Calculated properties

Task: estimate the r2SCAN+rVV10 result for the reaction O-WF5* + Si2H6 → O-WHF4* + SiH2(SiH3)F (ligand swap with a co-reactant; following O-H* + WF6 → O-WF5* + HF; the grafted W is bonded to one O of the surface) on hydroxylated α-cristobalite SiO2(101) with 4.9 single silanols per nm² (1.63 nm² cell).
Answer: d(W-H) of the new bond, product 1.68 Å